{"compound": "interstitial H near the interface of Al2O3 on cation-terminated In0.5Ga0.5As(001)", "system": "0.1 Å into the amorphous Al2O3 from interface 1, the upper cation-terminated (001) face of In0.5Ga0.5As against Al2O3, bonded to 1 O at charge +1, bonded to 1 O at charge -1", "method": "DFT-HSE06", "remark": "one site in one model", "spin-only total magnetic moment of the supercell, charge state +1 [Bohr magnetons]": 0.00, "d(H–O), shortest bond of the H atom, q = +1 [Å]": 0.975, "Q(H) from IAO analysis, charge state +1 [e]": 0.41}
{"compound": "carbon interstitial (C_i) in the vicinity of the SiO2–4H-SiC(1-100) interface", "system": "5.1 Å into the amorphous SiO2 from interface 2, bonded to 1 O + 1 Si at charge +2, bonded to 1 O + 2 Si at charge -2", "method": "DFT-HSE06", "remark": "one site in one model", "spin-only total magnetic moment of the supercell, charge state +1 [Bohr magnetons]": 1, "d(C–O), shortest bond of the C atom, q = +1 [Å]": 1.209, "Q(C) from IAO analysis, charge state +1 [e]": 0.13, "highest Hirshfeld atomic spin density, on C, q = +1 [Bohr magnetons]": 0.63}